First-principles data

Q: What does r2SCAN+D4 give for 1T-ZrSe2 [P-3m1]?
A: The magnetic moment per atom is 0.00 Bohr magnetons per atom.

Q: What does r2SCAN+rVV10 give for BaZr2SnO6 [R3m]?
A: The effective mass of electrons is 0.99 mₑ.

Q: What does DFT-r2SCAN give for Al5AsO9 [#36]?
A: The crystal density is 3.45 g cm⁻³, the energy above the convex hull of competing phases is 25 meV per atom and the cohesive energy (E_coh) is 6.04 eV per atom.

Task: estimate the DFT-r2SCAN result for NNa [#71].
Answer: crystal density 2.12 g cm⁻³, energy above the convex hull of competing phases 19 meV per atom and cohesive energy (E_coh) 3.02 eV per atom

Q: What does r2SCAN with independent particles and G0W0's gap, at 1064 nm give for AlBaHSn [#156]?
A: The birefringence at 1064 nm (if below the direct band gap) is 0.558 and the n at 1064 nm (for ħω < direct Eg) is 3.74.

Q: What does r2SCAN, of the electrons alone, at long wavelengths give for KN3 [#12]?
A: The birefringence magnitude is 0.404 and the index of refraction is 1.584.
Experiment gives KN3 (I4/mcm) a size of the birefringence of 0.14 (at 589 nm, approximate value).

Q: What does r2SCAN, of the electrons alone, at long wavelengths give for F6Mg2NaTl [#146]?
A: The index of refraction is 1.578 and the birefringence magnitude is 0.002.

Q: What does DFT-r2SCAN give for B6Cs [#221]?
A: The volume per atom is 11.7 Å³/atom.